DFT results

Mg substituting for Zn (site 1 of 2) in Ag6Zn6Sn (C2/m) (1 in 12) was studied in r2SCAN (remark: doubtful: a label or description may not fit the structure that was computed), where its unit cell dimension a equals 10.68 Å.